Simulation summary

HSE06 run on Rb2Hg2SnI4 (rubidium mercury tin iodide) in I4/mmm, no. 139, (101) facet, 6.3 Å film finished: computed smallest direct gap = 1.749 eV
PBEsol run on Al2O3 (alumina) in P21/c, no. 14, (001) facet, 7.5 Å film finished: computed smallest direct gap = 2.905 eV [lab value: bulk Al2O3 (α (sapphire), R-3c): band gap = 8.8 eV]
r2SCAN run on HfTiS4 in P21, (001) surface, 12.2 Å film finished: computed smallest direct gap = 0.907 eV
HISS run on SrAs in Immm, (100) surface, 11.4 Å film finished: computed smallest direct gap = 0.977 eV